[r²SCAN+rVV10] clean (0001) facet of Ru, reaction [C6H5N]H* + Rh(acac)3 → [C6H5N]Rh(acac)2* + Hacac (Rh(acac)3 = tris(acetylacetonato)rhodium) at a full inhibitor layer of aniline (bound by aniline → C6H6N* + ½ H2; 1.9 per nm²), surface cell area 1.57 nm²: H–O distance between the reacting atoms in the transition state = 0.99 Å, Rh–N distance between the reacting atoms in the transition state = 2.14 Å, N–H distance between the reacting atoms in the transition state = 2.11 Å, shorter of the two reacting Rh-O distances at the TS = 2.11 Å, larger reactive Rh-O separation at the transition state = 3.51 Å